Computed values

Within r²SCAN+rVV10, Rb11Bi5O12 (Cm) is found to have a magnetic moment of 0.00 μB per atom. C2H6B2F2 (P-1) (gap: G0W0) was studied in the Bethe-Salpeter equation (on r²SCAN's bands), where its Bethe-Salpeter binding energy Eb of the first singlet exciton equals 3.386 eV, its energy offset ΔE of the lowest optically bright exciton from the lowest singlet state equals 3324 meV, its splitting between the lowest singlet and the first non-dark singlet equals 0.000 meV and its ΔEST equals 1029.3 meV. Within DFT (r2SCAN), DyGaSb2 (C2221) is found to have an electron-phonon resistivity at 300 K of 31.0 μΩ cm. KMnHTe (Cmcm) was studied in r²SCAN+rVV10, where its average volume per atom equals 25.4 Å3/atom. PrNiSi (I41md) was studied in DFT (r2SCAN), where its average volume per atom equals 19.8 Å3/atom. Y2Bi2Te3 (R-3m) was studied in r²SCAN+D4, where its formation energy equals -1.14 eV/atom. BaIn4Te7 (Pmn21) was studied in r²SCAN+rVV10, where its formation energy equals -0.69 eV/atom. Within r²SCAN+rVV10, KSrHfWO6 (F-43m) is found to have a rigidity modulus of 111 GPa and a Young modulus of 281 GPa. Within DFT (r2SCAN), PaRuGe (Pnma) is found to have an RMS Fermi velocity vF,rms of 1.99 10⁵ m/s. Li2CdBr4 (Cmmm) was studied in the Bethe-Salpeter equation (on r²SCAN's bands), where its Bethe-Salpeter binding energy Eb of the first singlet exciton equals 0.607 eV, its energy offset ΔE of the lowest optically bright exciton from the lowest singlet state equals 371 meV, its splitting between the lowest singlet and the first non-dark singlet equals 371 meV, its total oscillator strength of the lowest bright exciton equals 0.73 per nm³, its first bright exciton's oscillator strength in its most strongly absorbed polarisation equals 2.2 per nm³ and its ΔEST equals 276.9 meV. Within r²SCAN+rVV10, ordered K1.5Na0.5MgSiO4 (Pca2_1) is found to have an average volume per atom of 13.7 Å3/atom. GaO (gallium monoxide) (Pnnm) was studied in DFT (r2SCAN), where its rigidity modulus equals 36 GPa and its Young modulus equals 74 GPa.